formula	symmetry	case	functional	remark	result
the reaction BH3* + Br* → BH2* + HBr* on W(110)	-	-	rev-vdW-DF2	this method missed its lab check; a lower path, on which other bonds change too, may exist	ETS − EIS, with the reactants adsorbed separately as the initial state 2.72 eV
β-phase Si3N4 (0001) surface with areal densities of 6.0 NH2/nm² and 6.0 NH/nm²	-	band of the antisymmetric Si-N stretch of NH bonded to two Si (3 modes per cell) at the reacting site before the step N-H* + HfI4 → N-HfI3* + HI, slab model with a cell area of 1.5 nm²	GGA-PBEsol	-	⟨d⟩ of the stretching bonds 1.718 Å
Si(100)-(2×1), with one H on each dimer atom	-	etch step (*Si)2(*SiH)CH + H2O2(g) → (*Si)(*SiH)CH(OH) + *Si(OH) (H2O2 breaking the C-Si back bond; C in place of the reacting Si atom), 1.18 nm² cell	RPBE//r2SCAN+rVV10	not checked against measurements	product energy relative to the separated reactants -1.86 eV
amorphous Ga-Zn oxide (Ga:Zn = 5:1)	-	O atom (bonded to 3 Ga; 2.52 Å from the defect) at an O vacancy holding one H (charge -1; as H on metal; the missing O was bonded to 3 Ga; nearest metals Ga at 1.9 Å, Ga at 2.0 Å, Ga at 2.5 Å, Ga at 2.9 Å and Zn at 3.0 Å)	LAK on r2SCAN geometries	such values missed their lab check; a learned potential made the glass; metals trap two of the electrons; includes a lasting rearrangement of the glass	C_Q (e²qQ/h) of ¹⁷O 5.34 MHz
Ge(100)-(2×1) with every dimer capped by one SH and one H, the SH groups aligned on one side of the row	-	C atom (in C6H18HfN3; bonded to 3 H and N; one of 6 alike) of the adsorbed product of the step S-H* + Hf(NMe2)4 → S-Hf(NMe2)3* + HNMe2, coverage = 0.78/nm2	r2SCAN+rVV10	the product may have lower forms	d_min(C–H) 1.09 Å; maximum C–H bond length 1.10 Å; bond distance R(C–N) 1.44 Å; height along the surface normal, measured from the adsorbate-free slab's topmost heavy atom 4.4 Å
OH adsorbed on Mo(110) precovered with 5.3 I per nm²	-	1.12 nm² cell	r2SCAN+rVV10//rev-vdW-DF2	the same calculation in rev-vdW-DF2 missed its lab check on clean surfaces; the layer rearranges into a higher form than its reference, and a lower one may exist	formation energy w.r.t. H2O(g) + H2(g) -1.11 eV; ΔE_ads relative to the clean surface (positive = weaker adsorption) 0.45 eV
SiO2(101) (α-cristobalite, 4.9 single silanols/nm²)	-	band of the O-H stretch of weakly hydrogen-bonded OH bonded to Si (the 2nd highest in wavenumber of 3 such; one mode per cell) at the reacting site after the step O-H* + HfI4 → O-HfI3* + HI, slab model with a cell area of 1.6 nm²	HSE06-D3(BJ)	not checked against measurements; the product may have lower forms	surface-normal component of the infrared intensity per cell 130 km/mol
bare (10-10) surface of GaN	-	ordered monolayer of the phosphonic acid C10H6F17O3P (R-PO(OH)2 → RPO3H* + H*, R = 1H,1H,2H,2H-perfluorodecyl, H* on a surface anion), packing density 3.04 molecules/nm², 1 per supercell	rev-vdW-DF2	this kind of calculation missed its lab check; such changes were mostly too negative; protons moved, so the layer isn't quite the equation's product	surface-dipole contribution to the work function change on coating (vacuum-level step, no band bending) 2.31 eV
wurtzite BeO	P63mc	interstitial Sb, in the lowest form on its migration path	GGA-PBEsol	a rival form or path lies close; not checked against measurements	algebraically smallest eigenvalue of Pij, the elastic dipole tensor, in the -1 charge state with EF at the valence-band edge (positive if the crystal expands) 35.2 eV; intermediate principal value of the force dipole tensor (elastic dipole, positive for dilation of the crystal) in the -1 charge state, EF at the valence band top 46.5 eV; largest principal value of the elastic dipole tensor in charge state -1 with the Fermi level at the VBM (positive for lattice expansion) 62.1 eV
elementary step Si2H6_ad → 2 SiH3_ad on Ru(10-15) with a Si precoverage of 5.9 × 10¹⁴ atoms/cm²	-	periodic surface cell of 1.35 square nanometres	rev-vdW-DF2	not checked against measurements; an adsorbate has partly split; an adsorbed state may be short-lived; it may split as it lands	reaction energy with each species adsorbed separately -1.56 eV
HfO2	Pca21, orthorhombic	complex of magnesium on the hafnium site and tantalum on the hafnium site (MgHf–TaHf), ground-state structure at each charge state q	r²SCAN	not checked against measurements	algebraically smallest eigenvalue of Pij, the elastic dipole tensor, in the -1 charge state with EF at the valence-band edge (positive if the crystal expands) -4.2 eV; intermediate principal value of the force dipole tensor (elastic dipole, positive for dilation of the crystal) in the -1 charge state, EF at the valence band top -2.2 eV; largest principal value of the elastic dipole tensor in charge state -1 with the Fermi level at the VBM (positive for lattice expansion) -0.5 eV
bare Al(111)	-	ordered monolayer of the phosphonic acid C18H39O3P (R-PO(OH)2 → RPO3* + H2, R = octadecyl), 4.15 molecules per nm², 2 per cell	rev-vdW-DF2	not checked against measurements; a thicker slab binds a little more weakly	energy change per molecule on reaction of the gas with the uncoated surface (negative if energy is released) -4.67 eV; grafting energy per unit area from the vapour onto the ungrafted surface (negative = favourable) -19.4 eV/nm²
HfZrO4	Pc, monoclinic	complex of carbon on the oxygen site and titanium on the hafnium site (CO–TiHf), polar orthorhombic phase, Hf and Zr in alternate (001) planes, charge -2, on the O site with 2 Hf at 2.12 to 2.24 Å and 2 Zr at 2.15 to 2.26 Å, atom: Zr with 6 O at 2.09 to 2.27 Å and 1 C at 2.16 Å, 2.2 Å from the defect	PBEsol ΔSCF on r2SCAN geometries	such values missed their lab check, which had only other elements	Zr 3d core-level shift relative to the perfect crystal -1.25 eV
amorphous Ga-Zn oxide (Ga:Zn = 2:1)	-	O atom (bonded to 3 Ga at 1.84 to 1.97 Å), defect-free, quenched sample 4	HSE06 on r2SCAN geometries	such values missed their lab check; a learned potential made the glass	C_Q (e²qQ/h) of ¹⁷O 4.83 MHz
W2C	P-31m, trigonal	germanium diffusion via vacancies, substitutional on the W site, paired with a W vacancy, chemical potentials limited by the elemental phases or spontaneous vacancy formation, competing compounds neglected	RPBE on r2SCAN geometries	the same calculation in r2SCAN missed its lab check; diffusion in real samples may be far faster	activation energy for diffusion including vacancy formation in the tungsten-rich limit 3.16 eV; activation energy for diffusion including vacancy formation in the carbon-rich limit 3.11 eV
Al on In's site near the interface of amorphous Al2O3 on amorphous In3GaZn2O8	-	0.1 Å into the amorphous Al2O3 from interface 1, at a site bonded to 5 O	HISS	one site in one model; a metastable level in HSE06; the same calculation in HSE06 missed its lab check	defect level (+1/0) above EV of a-In3GaZn2O8 1.20 eV
aqueous Hf(OH)F2-OHf(OH)3 + HF + H3O⁺ reaction (Hf–O cleavage, HfO2 cluster model)	-	3 more waters included explicitly, 1 mol dm⁻³ etchant with its components already associated, metal first takes up the new ligand	ωB97M-V/C-PCM//B3LYP-D4	this method missed its lab check; includes the metal's uptake of water; the metal may hold too few waters; forms with a further bridge, which can be much lower, were left out	free energy of the pre-reaction complex with respect to the isolated reactants at 25 °C -210.5 kJ/mol; ΔG of the first intermediate (bond unbroken, new non-aqua ligand on the metal) vs. separated reactants at 25 °C -254.5 kJ/mol; Gibbs free energy of TS2 (2 H transfers) relative to the separated reactants at 25 °C -213.3 kJ/mol; second-intermediate free energy referenced to the free reactants (bond not yet broken, entering group other than water bonded to the metal, 25 °C) -258.8 kJ/mol; ΔG(TS3, Hf–O cleavage) vs. separated reactants at 25 °C -213.8 kJ/mol; Gibbs free energy of the product complex relative to the separated reactants at 25 °C -257.0 kJ/mol
amorphous Al2O3/amorphous InGaZn4O7 heterostructure	-	W on Zn's site with added H (charge +5; 1.9 Å into the amorphous InGaZn4O7 from the interface; nearest its centre are O at 0.9 Å, H at 1.3 Å and W at 1.3 Å) in a stack	PBEsol on HSE06 geometries	atoms' shifts narrowly missed their lab check; one small model of the interface; includes a wider rearrangement of the stack; an unsure alignment	change in initial-state Zn 2p binding energy caused by the defect at one atom 3.4 Å from its centre 0.71 eV; change in initial-state O 1s binding energy caused by the defect at one atom 3.5 Å from its centre 0.38 eV; change in initial-state Ga 2p binding energy caused by the defect at one atom 3.6 Å from its centre 0.69 eV; change in initial-state O 1s binding energy caused by the defect at one atom 3.7 Å from its centre 0.60 eV; change in initial-state Zn 2p binding energy caused by the defect at one atom 4.4 Å from its centre 0.57 eV
w-AlN	-	complex of hafnium on the aluminum site and oxygen on the nitrogen site (HfAl–ON), charge -1, spin 1/2, about Cs symmetry, nucleus: N with 3 Al at 1.86 to 1.89 Å and 1 Hf at 2.09 Å, 2.09 Å from the atom with the most spin, mean of 2 alike	HSE	-	¹⁴N A-tensor eigenvalue of smallest magnitude -0.60 MHz; intermediate-magnitude principal value of the ¹⁴N hyperfine tensor -0.67 MHz; principal ¹⁴N hyperfine coupling constant of largest magnitude 3.39 MHz; core spin-polarisation contribution to the ¹⁴N Fermi contact term -0.82 MHz
*SiI3N(CH3)2 → *N(CH3)2 + *SiI3 on the Si-terminated (110) facet of Mo5Si3	-	-	r2SCAN+rVV10//rev-vdW-DF2	the same calculation in rev-vdW-DF2 missed its lab check; the path may rise further; only an estimate, as no saddle converged	activation barrier relative to the adsorbed reactant 0.03 eV; transition-state energy referenced to the vapor-phase reactant -1.02 eV
a free-standing (100) film of 8 cation layers cut from anatase (I41/amd) TiO2	-	2×1 cell, with 3 × (O added as a peroxide) on each face per 72 Å² cell	r2SCAN+rVV10	not checked against measurements	effective coordination number (ECN) in cation layer 1 from the surface, top and bottom averaged 5.4; effective coordination number (ECN) in cation layer 2 from the surface, top and bottom averaged 6.0; effective coordination number (ECN) in cation layer 3 from the surface, top and bottom averaged 5.9; effective coordination number (ECN) in cation layer 4 from the surface, top and bottom averaged 5.9
AlAs	F-43m, cubic	struck Al lattice atom, 4 As nearest neighbours, 144-atom supercell at 0 K, initial velocity ~3° from [110] and 38° from the vector to one of those neighbours, aimed to pass 0.2 Å from the Al atom 4.0 Å ahead	r2SCAN molecular dynamics	-	largest single-atom E_kin excluding the struck atom, following a recoil of 6.91 eV 1.4 eV; largest single-atom E_kin excluding the struck atom, following a recoil of 8.29 eV 1.3 eV; largest single-atom E_kin excluding the struck atom, following a recoil of 9.95 eV 1.4 eV; largest single-atom E_kin excluding the struck atom, following a recoil of 10.9 eV 1.5 eV; largest single-atom E_kin excluding the struck atom, following a recoil of 11.9 eV 1.5 eV
an O vacancy near the interface of amorphous La2O3 on amorphous HfO2	-	1.2 Å into the amorphous La2O3 from interface 1, at a site bonded to 1 Hf + 3 La	HSE	one site in one model; shallow levels aren't counted; includes a wider rearrangement of the stack; a lower structure may be missing	preferred charge state for a Fermi level at the valence band top of amorphous La2O3 2 e; stable charge q with the Fermi energy at the amorphous La2O3 conduction-band edge -2 e
rutile SnO2, clean (110) surface	-	ordered monolayer of the carboxylic acid C8H8O2 (R-COOH → RCOO* + H*, R = benzyl, H* on a surface anion), packing density 3.11 molecules/nm², 2 per supercell	rev-vdW-DF2	this kind of calculation missed its lab check; sensitive to the slab's thickness	molecular layer thickness, taken as the vertical distance from the uncoated surface's top atom to the layer's top atom, H not counted 5.1 Å
Ga3AlP4	P-43m, cubic	tungsten at an interstitial site (W_i), ordered alloy	DD-RSH-CAM	a lower state may be missing; this method missed its lab check on levels	300 K emission peak width (FWHM) for capture of a VBM hole by the 0 charge state 0.22 eV
amorphous In-Ga-O with In:Ga = 2:1	-	In atom (bonded to 5 O; 2.82 Å from the defect) at an O vacancy (charge +2; the missing O was bonded to 4 In; nearest metals In at 2.3 Å, In at 2.4 Å, In at 2.5 Å, In at 2.8 Å and In at 3.0 Å)	r²SCAN	not checked against measurements; a learned potential made the glass; without the cell's charged background, about 0.2 eV higher per unit of positive charge; with the core hole its sign may differ	initial-state In 1s core-level binding energy shift relative to the In average in the defect-free film 0.33 eV; change in the atom's initial-state In 1s binding energy on introducing the defect 0.12 eV
gas-phase reaction In(CH3O)2(CH3) + CH3OH → In(CH3O)3 + CH4	-	-	r2SCAN-D4//ωB97X-D3(BJ)	-	H(products) − H(reactants) at 298 K -30.1 kJ/mol
InAs(110) surface without adsorbates	-	reaction GaCl3(g) → GaCl2* + Cl* (dissociative adsorption; GaCl2 goes to the As atom and Cl to the In atom) at two bonded surface atoms (bare In and bare As), 1.57 nm² simulation cell	transition-state theory on RPBE//r2SCAN+rVV10	r2SCAN+rVV10 missed its lab check on barriers	log10 of the rate constant in s⁻¹ from the adsorbed state at 400 °C 8.2; log10 of the rate constant in s⁻¹ from the adsorbed state at 550 °C 9.1; log10 of the rate constant in s⁻¹ from the adsorbed state at 700 °C 9.7
AlAs (space group F-43m) doped with 3.4×10²⁰ cm⁻³ C occupying 1.56% of the Al sublattice	-	neutral dopants on a regular lattice, r2SCAN cell of the dopant-free crystal, SOC off	TASK on r2SCAN geometries	not checked against measurements	C character of the CBM 4.1 %; exchange splitting of the conduction band minimum (minority minus majority spin) 0.037 eV
Si3N4 on the polar faces of Al0.25Ga0.75N	-	N atom (bonded to 1 N at 1.51 Å and 2 Si at 1.80 to 1.90 Å; 3.1 Å from the defect's centre; 2.2 Å into the amorphous Si3N4 from the interface at the N face (000-1) of Al0.25Ga0.75N) at an N dangling bond (backed by two Ga and one Al) (charge +1; 0.6 Å into the Al0.25Ga0.75N from the interface at the N face (000-1) of Al0.25Ga0.75N) in a stack	PBEsol ΔSCF on HSE06 geometries	atoms' shifts narrowly missed their lab check; one small model of the interface; the defect has rebonded away from its first site	N 1s binding energy shift with respect to the same atom without the defect 3.00 eV; initial-state part of the defect-induced N 1s BE shift (same atom, with vs. without the defect) 3.05 eV; N 1s ΔBE, final-state part (with defect minus without, same atom) -0.05 eV
ScF3(100) at its fivefold site	-	reaction Sc* + 3 F* + CH3SH(g) → Sc vacancy + ScF2(SCH3)(g) + HF(g) at a top Sc atom (originally bonded to 5 F), 1.62 nm² cell	rev-vdW-DF2//r2SCAN+rVV10	r2SCAN+rVV10 missed its lab check on which materials etch; includes a rearrangement of the surface; the vacancy's form may be peculiar to r2SCAN+rVV10	overall energy of reaction per atom etched 5.97 eV
amorphous In-Ga-Zn-O (In:Ga:Zn = 5:1:6)	-	O atom (bonded to 3 In; to 4 In without the defect; 2.95 Å from the defect) at interstitial H (charge -1; as H on metal; nearest metals In at 1.8 Å, In at 1.9 Å, In at 2.8 Å, Ga at 3.1 Å and In at 3.5 Å)	r²SCAN	not checked against measurements; a learned potential made the glass; usually not the lowest form at this charge; includes a lasting rearrangement of the glass; without the cell's charged background, about 0.2 eV higher per unit of positive charge; with the core hole its sign may differ	initial-state O 1s core-level binding energy shift relative to the O average in the defect-free film -0.55 eV; change in the atom's initial-state O 1s binding energy on introducing the defect -0.42 eV